{"formula": "BaSr2InO", "sg": "P4/mmm, No. 123", "xc": "HSE", "lowest optical phonon at the zone centre (negative if imaginary) [cm⁻¹]": 68.56}
{"formula": "PbZn3S3Te", "sg": "P3m1, No. 156", "case": "lattice parameters set to HgZn3S3Te values", "xc": "r²SCAN", "lowest optical phonon at the zone centre (negative if imaginary) [cm⁻¹]": -32.34}
{"formula": "In2Ga2Se3Te", "sg": "Cm", "case": "+2% biaxial strain in the (100) plane, other dimensions held", "xc": "rVV10", "lowest optical phonon at the zone centre (negative if imaginary) [cm⁻¹]": 40.16}
{"formula": "Sr2NiCuSb2", "sg": "P-6m2, No. 187", "case": "biaxial ε∥ = -2.4%, (0001) plane", "xc": "HSE", "lowest optical phonon at the zone centre (negative if imaginary) [cm⁻¹]": 62.45}